- Mg5Rh4Pt (space group P4/mmm), (110) surface, 6.6 Å film: HSE06 near-Fermi-level density of states (DOS, window half-width ≈ 0.2 eV) 0.573 states/eV per atom
- Sc5Ru4Ga (space group P4/mmm): r²SCAN+rVV10 near-Fermi-level density of states (DOS, window half-width ≈ 0.2 eV) 0.589 states/eV per atom